Simulation summary

- Mn-doped polar orthorhombic Hf$_{0.5}$Zr$_{0.5}$O$_2$ (Pca2₁) with Mn on 9.38% of cation sites and charge-compensating vacancies on 4.69% of O sites, stress-free, one quasi-random Zr15Hf14Mn3O61 cell, single domain, axis 1 the long one and 3 along the polarization as counted from fluorite: r²SCAN+rVV10 (remark: not checked against measurements) stiffness coefficient C44 68 GPa, stiffness coefficient C55 65 GPa, stiffness coefficient C66 90 GPa
- polar orthorhombic (Pca21) ZrO2 with Yb on 18.8% of the cation sites and compensating vacancies on 4.69% of the O sites, stress-free, one quasi-random Zr26Yb6O61 cell, single domain, axis 1 the long one and 3 along the polarization as counted from fluorite: LDA (remark: not checked against measurements; the polar phase is strongly distorted) d31 4.4 pm/V, d32 -2.4 pm/V, d15 4.8 pm/V, d24 9.1 pm/V
- gas-phase electron-impact dissociative ionization e + AlClBr$_2$ → AlClBr⁺ + Br + 2e: r²SCAN-D4//ωB97X-D3(BJ) (remark: not checked against measurements) thermochemical onset at 0 K 11.97 eV
- B1 MgO, nearest-neighbor N$_{\mathrm{O}}$–H$_{\mathrm{i}}$ pair, in its lowest form at each charge: HSE06 (remark: not checked against measurements) relaxation volume at charge +1, Fermi level at the top of the valence band 6.5 Å³, charge-state +1 relaxation volume, Fermi level pinned to the conduction band edge 16.8 Å³
- non-crystalline In-Ga oxide of metal composition In:Ga = 1:1, O atom (neighbours Ga at 1.82 Å (which has 4 O), In at 2.04 Å (4 O), In at 2.16 Å (5 O)), defect-free, quenched sample 2, rearranged to a lower form, 1 eV broadening, energy scale calibrated to ZnO's measured peak: r²SCAN with half a core hole (remark: such values missed their lab check; a learned potential made the glass) O K-edge absorption onset at a cross section of 0.25 Mb 532.10 eV, spectral centroid E$_c$ of the oxygen K-edge absorption in the range 528 to 548 eV 538.66 eV, energy position of peak 1 of 3 in the O K-edge X-ray absorption near-edge structure 537.2 eV, energy of the 2nd of 3 peaks in the O K-edge XANES 539.1 eV, O K-edge photoabsorption peak location (no. 3 of 3) 542.5 eV
- gaseous GeH(NH2)2, name: diamidohydridogermanium: ωB97M-V//ωB97X-D3(BJ) (remark: not checked against measurements) vertical ionisation energy (VIE) 7.41 eV, AIE 6.24 eV, VEA 0.56 eV, AEA 1.44 eV, vertical detachment energy (VDE) of the anion 2.33 eV
- gas-phase reaction SiClI3 → SiClI2 + I: a collision-limit estimate on PBE0-D3(BJ) with Lindemann falloff (remark: not checked against measurements) log k upper limit (base 10, k in s⁻¹) at 300 °C and 100 Pa N$_2$ -9.3
- alpha-Co, W$_{\mathrm{Co}}$ defect: PBEsol solute local moment -0.5 μB, change in total magnetic moment due to the defect -6.0 μB
- ScSi (Cmcm, No. 63), 0.2 at.% excess Sc: PBEsol + dilute-defect thermodynamics (remark: the same calculation in r2SCAN missed its lab check on diffusion in compounds; a lower path may exist) Q$_{eff}$ (E$_f$ + E$_m$) for diffusion via Si vacancies, ∥ a, 300 °C 4.52 eV, E$_a$ = E$_f$ + E$_m$ for diffusion along [100] mediated by Si antisite-vacancy pairs at 300 °C, effective value 11.62 eV, effective diffusion activation energy parallel to a at 300 °C, divacancy mechanism, including formation and migration terms 5.51 eV
- acac-covered CoSi(100) with Co/Si termination, 1.56 nm² cell, acac: acetylacetonate: rev-vdW-DF2 Φ at 2.6 adsorbates per nm² 3.63 eV, average QTAIM (Bader) charge per adsorbate at 2.6 nm⁻² -1.37 e, Φ at 3.2 adsorbates per nm² 3.31 eV, average QTAIM (Bader) charge per adsorbate at 3.2 nm⁻² -1.17 e, Φ at 3.8 adsorbates per nm² 3.19 eV, average QTAIM (Bader) charge per adsorbate at 3.8 nm⁻² -0.80 e
- gas-phase reaction ScMe3 → ScMe2 + Me: a collision-limit estimate on CCSD(T)//PBE0-D3(BJ) (remark: not checked against measurements) log10 of the upper-bound first-order rate constant (s⁻¹) in the high-pressure limit at 200 °C -15.7, log10 of the upper-bound first-order rate constant (s⁻¹) in the high-pressure limit at 300 °C -10.0, log10 of the upper-bound first-order rate constant (s⁻¹) in the high-pressure limit at 400 °C -6.1
- corundum (Al$_2$O$_3$), Fe$_{\mathrm{Al}}$ defect, charge +2, 3 unpaired electrons, no free-carrier scattering, 1e20 defects/cm³: HSE06 (partly with r²SCAN force constants) + T-matrix and Boltzmann transport (remark: the same calculation in r2SCAN missed its lab check on dopants that give free carriers; the defect's scattering is probably a little low; leaves out scattering by the defect's spin or reorientation) mean phonon-defect scattering rate at 2 THz (force-constant perturbation only) 0.35 ns⁻¹, mean phonon-defect scattering rate at 3 THz (force-constant perturbation only) 1.9 ns⁻¹, mean phonon-defect scattering rate at 4 THz (force-constant perturbation only) 6.4 ns⁻¹, mean phonon-defect scattering rate at 6 THz (force-constant perturbation only) 54 ns⁻¹, mean phonon-defect scattering rate at 8 THz (force-constant perturbation only) 91 ns⁻¹, mean phonon-defect scattering rate at 12 THz (force-constant perturbation only) 130 ns⁻¹